We ran CCSD(T)//ωB97X-D3(BJ) on dissociative ionization of gaseous MgBr(NH₂) by electron impact to give MgBr + NH₂⁺ + 2 e⁻ (remark: not checked against measurements) and found that its thermochemical onset at 0 K is 14.70 eV.

When amorphous Al₂O₃ bearing 7.2 OH per nm², with adsorbed CHF₃ (coverage 0.90 per nm², intact) is calculated with r2SCAN+rVV10 (remark: one small patch, and a learned potential made the glass; the surface is metastable, as it has a lower form), the surface deformation energy is 0.10 eV, the deformation energy of the adsorbate is 0.05 eV, the interaction energy between the distorted adsorbate and distorted surface is -0.67 eV, the E_c^nl contribution to E_ads is -0.17 eV, the change in zero-point energy upon adsorption is 0.03 eV and the maximum adsorbate vibrational wavenumber (harmonic approximation) is 3151 cm⁻¹.

We ran r2SCAN on r2SCAN+rVV10 geometries on one triplet O2 molecule in amorphous SiOCN with 11% H (modelled as Si40O40N18C10H14) (at one cell's bottleneck, in a ring of 11 Si, 1 C, 3 N and 7 O atoms, centred 2.2 Å from the nearest atom of the undisturbed glass, closest contact O to H 2.36 Å) (remark: not checked against measurements; the glass is a bond-switching model; the search can miss sites where the gas takes an electron or reacts) and found that its activation energy for permeation, from the gas phase to the top of the easiest path through the glass is 0.21 eV and its E_TS − E_min for diffusion (TS: highest point of the easiest path through the glass, min: lowest-energy site) is 0.31 eV.

When an In atom (bonded to 5 O; to 6 O without the defect; 2.48 Å from the defect) at an O vacancy (charge +2; the missing O was bonded to 1 In, 1 Ga and 1 Zn; nearest metals Zn at 2.0 Å, Ga at 2.3 Å, In at 2.5 Å, Ga at 3.1 Å and Ga at 3.3 Å) in amorphous form of InGaZnO₄ is calculated with DFT-r2SCAN (remark: not checked against measurements; a learned potential made the glass; without the cell's charged background, about 0.2 eV higher per unit of positive charge; with the core hole its sign may differ), the initial-state chemical shift of the In 1s binding energy from its mean in the defect-free film is 0.22 eV and the initial-state In 1s core-level shift (CLS) from the same atom's binding energy in the pristine structure is 0.72 eV.

When wurtzite AlN with Mg on 8.33% of the cation sites and Si on 8.33% of the cation sites (stress-free, one quasi-random Al40Mg4Si4N48 cell) is calculated with r2SCAN+rVV10, the clamped static relative permittivity perpendicular to the c axis is 7.94 and the static dielectric constant parallel to c at constant strain, ε_∥^S is 9.31.

When an isolated pair of neutral Ti and Co atoms (lowest electronic state found, relative to the separate atoms) is calculated with scalar-relativistic CCSD(T) (remark: not checked against measurements), the E_int at R = 0.6 Å is 537.1 eV, the E_int at R = 0.7 Å is 284.9 eV, the E_int at R = 0.8 Å is 159.6 eV, the E_int at R = 0.9 Å is 92.45 eV, the E_int at R = 1 Å is 53.33 eV and the E_int at R = 1.1 Å is 29.60 eV.

We ran DFT-r2SCAN on the single Shockley stacking fault (3,1) on (0001) in SiC (space group P63mc) (4H polytype, Zhdanov numbers counted towards the Si face, under 3% tensile strain along the plane's normal, counting the work against that constant stress) and found that its normal displacement across the fault (positive for expansion) is 0.001 Å and its −eΔφ across the fault, going toward the cation face (φ = electrostatic potential) is -0.003 eV.

When the gas-phase dissociative ionization e⁻ + BCl(OiPr) → B(OiPr) + Cl⁺ + 2 e⁻ is calculated with PBE0-D3(BJ)//ωB97X-D3(BJ) (remark: not checked against measurements), the thermochemical onset at 0 K is 16.39 eV.

When As substituting for Si at the coincidence interface of C54 TiSi2(001) with Si-terminated 3C-SiC(111) (one solute atom per 0.59 nm², matched at 3:7 surface cells, rotated by 10.7°, SiC strained by 1.6% and 1%, with a the shortest axis and c the longest) is calculated with DFT-r2SCAN (remark: not checked against measurements; an idealized interface, with no sites tried inside the SiC), the ΔE_seg for the lowest-energy segregation site, bulk TiSi₂ substitutional reference (negative = attractive) is -0.10 eV.

When a 60°-aligned MoS₂ (bottom)/WS₂ (top) heterobilayer with stacking order AbA-BaB (sites lettered from the bottom, anions in capitals, strained to a common lattice, in an applied vertical field D/ε0, positive upward, atoms held fixed) is calculated with HSE06 on r2SCAN+rVV10 geometries (remark: not checked against measurements), the area-normalized OOP electronic polarizability over ε_0 (slope of the potential step ΔV vs. applied field) is 10.09 Å.

We ran B2GP-PLYP-D3(BJ)//ωB97X-D3(BJ) on the gas-phase dissociative electron attachment e⁻ + 2-C5F8 → CF3CF2CCCF2⁻ + F (parent molecule: octafluoro-2-pentyne) (remark: not checked against measurements) and found that its thermochemical onset at 0 K is 2.56 eV.

When an O atom (bonded to 2 Ga and 1 Zn at 1.81 to 1.99 Å) in amorphous In-Ga-Zn oxide (In:Ga:Zn = 1:3:2) (defect-free, quenched sample 5) is calculated with r2SCAN with semicore states (remark: such values missed their lab check; a learned potential made the glass), the ¹⁷O quadrupole coupling constant (C_Q) is 5.28 MHz.

When the gas-phase ion-pair formation e⁻ + Rh(allyl)3 → Rh(allyl)2⁺ + allyl⁻ + e⁻ is calculated with ωB97M-V//ωB97X-D3(BJ) (remark: not checked against measurements), the thermochemical onset at 0 K is 7.83 eV.

When F₂ adsorbed on the fluorinated m-ZrO₂(1̄11) surface with a surface F density of 18.0 nm⁻² (coverage 0.75 per nm², reacted: split into 2 × F (on Zr), 1 F-F bond opened) is calculated with r2SCAN+rVV10 (remark: not checked against measurements; the surface is metastable, as it has a lower form; other products may be lower), the reaction energy for chemisorption from the gas, with reaction at the surface (negative = exothermic) is -2.56 eV.

We ran r2SCAN-D4//ωB97X-D3(BJ) on the gas-phase DEA reaction HfCl₃(NH₃) + e⁻ → HfCl₂(NH₃)⁻ + Cl (remark: not checked against measurements) and found that its thermochemical onset at 0 K is 4.91 eV.

We ran DFT-PBEsol on diffusion of the Ti_Ag-V_Ag complex in 3C-silver (path: the lowest for long-range travel) (remark: a rival form or path lies close; this method missed its lab check) and found that its E_m(ΔV/V_0 = -1.5%, hydrostatic strain) is 0.859 eV, its E_m(ΔV/V_0 = +1.5%, hydrostatic strain) is 0.811 eV, its diffusion barrier with -2% equibiaxial strain applied in the (111) plane (most favourable orientation) is 0.872 eV, its diffusion barrier with +2% equibiaxial strain applied in the (111) plane (most favourable orientation) is 0.778 eV, its lowest migration barrier over all orientations with uniaxial stress along [100] giving -1% strain is 0.807 eV and its lowest migration barrier over all orientations with uniaxial stress along [100] giving +1% strain is 0.772 eV.

When the reaction Mn* + 2 Cl* + TMEDA(g) → Mn vacancy + MnCl2(TMEDA)(g) (TMEDA = tetramethylethylenediamine) at a top Mn atom (originally bonded to 5 Cl) on MnCl₂(101̄4) (1.58 nm² cell) is calculated with ωB97M-V//r2SCAN+rVV10 (remark: not checked against measurements), the overall reaction energy, normalised to the number of atoms removed is 0.92 eV.

We ran ωB97M-V//ωB97X-D3(BJ) on gaseous CF2ClI (name: chlorodifluoroiodomethane) and found that its I 5p character of the excess-electron orbital in the relaxed anion is 53 %, its C 2p character of the excess-electron orbital in the relaxed anion is 15 %, its C 2s character of the excess-electron orbital in the relaxed anion is 14 %, its Cl 3p character of the excess-electron orbital in the relaxed anion is 7 %, its F 2p character of the excess-electron orbital in the relaxed anion is 6 % and its added-electron orbital character not attributable to occupied free-atom shells (geometry-optimized anion) is 5 %.

We ran B2GP-PLYP-D3(BJ)//ωB97X-D3(BJ) on dissociative ionization of gaseous GaH₂(NH₂) by electron impact to give GaH₂ + NH₂⁺ + 2 e⁻ (remark: not checked against measurements) and found that its thermochemical onset at 0 K is 15.08 eV.

We ran r2SCAN-D4/SMD//B3LYP-D4 on aqueous Si–O scission in a SiF₃-OSi(OH)₃ cluster used to model SiO₂ (H2O as the attacking species, F⁻ as the assisting anion) (3 further explicit waters, etchant at 1 mol/L, associative path) (remark: this method missed its lab check) and found that its Gibbs energy change ΔG for forming the prereaction complex from the separated reactants at 25 °C is -6.3 kJ/mol, its ΔG(separated reactants → TS1) for Si-O formation with 2 H transfers at 25 °C is 17.9 kJ/mol, its Gibbs free energy of the intermediate (adduct) relative to the separated reactants at 25 °C is -35.2 kJ/mol and its relative Gibbs energy of the post-reaction complex (25 °C, separated reactants as zero) is -26.7 kJ/mol.

When the gas-phase DEA pathway from ZnF(OH) to the fragment anion OH⁻ and its neutral counterpart ZnF is calculated with PBE0-D3(BJ)//ωB97X-D3(BJ) (remark: not checked against measurements), the thermochemical onset at 0 K is 2.39 eV.

We ran r2SCAN with half a core hole on an O atom (neighbours Zn at 1.91 Å (which has 4 O), In at 2.02 Å (6 O), In at 2.03 Å (6 O)) in a-InGaZnO (In:Ga:Zn = 3:1:1) (defect-free, quenched sample 1, 1 eV broadening, energy scale calibrated to ZnO's measured peak) (remark: such values missed their lab check; a learned potential made the glass) and found that its onset energy of the oxygen K-edge NEXAFS spectrum at the 0.25 Mb level is 531.42 eV, its intensity-weighted mean energy of the O K-edge absorption (528–548 eV) is 538.87 eV, its O K-edge XANES peak energy (peak 1 of 4) is 533.9 eV, its absorption peak position E_peak at the O K edge (peak 2 of 4) is 536.8 eV, its E_peak (O K-edge absorption, peak 3 of 4) is 540.7 eV and its location of the 4th of 4 maxima in the O K-edge absorption cross-section is 546.3 eV.

We ran DFT-r2SCAN on Cl on O's site in amorphous In-Ga-Zn oxide (In:Ga:Zn = 5:1:3) (at an O site originally bonded to Ga at 1.79 Å, Zn at 1.88 Å, In at 2.10 Å) (remark: a learned potential made the glass; not checked against measurements; one site in one model; in a larger cell the conduction band may take its electrons) and found that its (+1/−1) CTL below the CBM is -1.10 eV.

When SiCl₄ adsorbate on the clean (110) face of rutile-structured SnO₂ (coverage 0.78 per nm², reacted: split into SiCl3 (on O and Sn) and Cl (on Sn), 1 Si-Cl bond opened) is calculated with rev-vdW-DF2//r2SCAN+rVV10 (remark: not checked against measurements; depends on the slab's thickness; other products may be lower), the reaction energy for chemisorption from the gas, with reaction at the surface (negative = exothermic) is -2.41 eV.

When an isolated Zn⁰–Pt⁰ atom pair (lowest electronic state found, spin-unrestricted) is calculated with scalar-relativistic r2SCAN, the mean-square total spin ⟨S²⟩ at a distance of 0.8 Å is 0.00, the mean-square total spin ⟨S²⟩ at a distance of 0.9 Å is 0.00, the mean-square total spin ⟨S²⟩ at a distance of 1 Å is 0.00, the mean-square total spin ⟨S²⟩ at a distance of 1.1 Å is 0.00, the mean-square total spin ⟨S²⟩ at a distance of 1.2 Å is 0.00 and the mean-square total spin ⟨S²⟩ at a distance of 1.3 Å is 0.00.

When the reaction Al* + 3 F* + 2 Hhfac(g) → Al vacancy + AlF(hfac)2(g) + 2 HF(g) at a top Al atom (originally bonded to 5 F) on AlF₃ in amorphous form (1.39 nm² cell) is calculated with HSE06-D3(BJ)//r2SCAN+rVV10 (remark: r2SCAN+rVV10 missed its lab check on which materials etch; one site of one small amorphous model), the overall reaction energy, normalised to the number of atoms removed is 2.89 eV.

When MoOCl₄ on O-precovered Ru(0001) (quarter monolayer, hcp hollows, 2×2 periodicity) (coverage 0.99 per nm², intact) is calculated with r2SCAN+rVV10 (remark: at best metastable, as a reacted form is lower in r2SCAN+rVV10), the surface deformation energy is 0.33 eV, the deformation energy of the adsorbate is 2.58 eV, the interaction energy between the distorted adsorbate and distorted surface is -6.43 eV, the E_c^nl contribution to E_ads is -0.85 eV, the change in zero-point energy upon adsorption is 0.01 eV and the maximum adsorbate vibrational wavenumber (harmonic approximation) is 778 cm⁻¹.

When *NH₃ + *I → *NH₂ + *HI on the mixed Hf/N-terminated HfN(100) surface is calculated with RPBE//rev-vdW-DF2 (remark: the program warned about an electronic state; a lower path, on which other bonds change too, may exist; freeing the products takes more than this barrier; a lower minimum lies just before the saddle; probably too high; only an estimate, as no saddle converged; a reactant or product has no intact minimum), the activation barrier from reactants adsorbed at infinite separation is 2.24 eV.

We ran r2SCAN with HSE06 band edges on a titanium interstitial in cuprous oxide (space group Pn3̄m) (remark: a lower state may be missing; spin-orbit coupling matters here, and is left out; less sure for a partly filled d or f shell; a charge may not be stable; an unsure finite-size correction) and found that its (+3/+2) CTL above the VBM is 0.28 eV and its (+3/+2) CTL below the CBM is 1.75 eV.

When the gas-phase reaction Hf(CH3O)(MeCp)2(CH3) + B(OH)(OSiH3)2 → Hf(OB(OSiH3)2)(MeCp)2(CH3) + CH3OH (second reactant: a molecular model of boron's hydroxyl; surface modeled: silica) is calculated with ωB97X-D3(BJ), the interatomic distance R(Hf-O) of the newly created bond in the first product is 1.99 Å, the Mayer bond order of the new Hf-O bond in the first product is 0.86, the Hf Hirshfeld charge (first product) is 0.58 e, the length of the newly formed H–O bond in the second product is 0.96 Å and the BO_Mayer(H–O) of the new bond in product 2 is 0.98.

We ran B2GP-PLYP-D3(BJ)//ωB97X-D3(BJ) on the gas-phase dissociative ionization e⁻ + GaMe2(OtBu) → GaMe(OtBu)⁺ + CH3 + 2 e⁻ (remark: not checked against measurements) and found that its thermochemical onset at 0 K is 9.32 eV.

We ran optB88-vdW//rev-vdW-DF2 on Magnéli phase tetravanadium heptoxide (remark: not checked against measurements; open d shells are described poorly without a U) and found that its heat of formation at 298 K from solid vanadium and O₂ gas at 1 bar, with harmonic phonons is -2.597 eV/atom.